DFT results

Formula	Symmetry	Case	Method	Remark	Result
BiNaSSe	No. 160	-	PET-OMAD-S+D3(BJ) (machine-learned potential)	-	elastic stiffness constant C44 31.77 GPa; ν (Hill average) 0.242; longitudinal wave speed c_L in a polycrystal 3.545 km s⁻¹; transverse elastic wave velocity in the polycrystal 2.069 km s⁻¹; θ_D from elastic constants 238.3 K
BiMnTe3	No. 12	+4.5% [001]/[010] shear strain	DFT (LDA)	-	net magnetization 0.0 Bohr magnetons per atom
AgBiO2	R-3m	-	DFT-PBE	doubtful: the gap is so narrow that the bands may be crossed or inverted	calculated bandgap energy 0.0 eV
As3In6P2Sb	No. 157	uniaxial strain ε = -3% along [0001]	DFT-PBEsol	-	lattice parameter along the a axis 7.492 Å; c 6.842 Å; ρ_calc 5.479 g/cm3; mean nearest-neighbour distance 2.584 Å; smallest first-neighbour distance of arsenic 2.612 Å; longest center-to-vertex distance in the As coordination polyhedron 2.630 Å
Ta2Sb	P63/mmc	-	MACE-MPA-0 (machine-learned potential)	-	volume per atom 19 A^3/atom
Cu2O3Si	No. 36	-	DFT-PBE	-	VRH shear modulus G 17.03 GPa; E_Hill 46.31 GPa
AuPt	No. 123	(110) in-plane biaxial strain of -0.5%	DFT-PBEsol	-	wavenumber of the lowest-lying optical phonon at the Brillouin zone centre (negative if imaginary) 105.7 cm^-1
Br6Mg2Sn	-	atomically thin sheet	HSE06@PBE	-	IP 6.7 eV